- hcp rhenium [P6₃/mmc, #194], ε_biax = +1.5% in the (0001) plane: EAM (force field) min. optical phonon freq. at Γ (imag. as negative) 131.4 cm⁻¹
- In₃P₂As [P3m1, #156]: GW (G0W0 from PBE) calculated smallest direct gap 0.671 eV
- zinc metasilicate [Ibam, #72]: r²SCAN calculated E_gap 3.99 eV
- BaPbTiSnO₆ [Ama2, #40]: LAK (remark: doubtful) hole effective mass (harmonic mean over directions) 1.423 m0
- Ag₂Ga₂Se₃Te [P3m1, #156], at the lattice parameters of In₂Ga₂Se₃Te: LDA average DOS within approximately ±0.2 eV of the Fermi level 0.725 states/eV per atom
- Sr₂TiNbO₆ [P4/mmm, #123]: r²SCAN volume per atom 12.6 Å³/atom
- LiMgPdHg [F-43m]: GGA-PBE average DOS within approximately ±0.2 eV of the Fermi level 0.360 states/eV per atom, Fermi velocity averaged over the Fermi surface 9.406 10⁵ m/s
- HgGeTe₂, two-dimensional (2D) nanosheet, in-plane ε_xx = ε_yy = +2.4%: HSE (remark: doubtful) IP 5.42 eV
- BiSbTe3 [R3m]: PBE+D3(BJ) lattice parameter along the a axis 4.331 angstrom, c lattice constant 29.97 angstrom, density 7.300 g cm⁻³, mean nearest-neighbor separation 3.064 angstrom, d_min(Sb–first shell) 3.012 angstrom, first-shell Sb bond distance (max.) 3.161 angstrom
- NbWS₄, two-dimensional (2D) nanosheet, in-plane uniaxial ε = -1%, ⊥ shortest lattice translation: GGA-PBEsol lattice parameter along the a axis 3.241 angstrom, b lattice parameter 5.555 angstrom, mean nearest-neighbor separation 2.408 angstrom, out-of-plane distance between the outermost atoms 3.140 angstrom, d_min(Nb–first shell) 2.437 angstrom, first-shell Nb bond distance (max.) 2.452 angstrom
- BiTaS4 [P-6m2]: LDA average DOS within approximately ±0.2 eV of the Fermi level 0.753 states/eV per atom
- TaSbO₅ [I4mm, #107]: LAK calculated E_gap 2.47 eV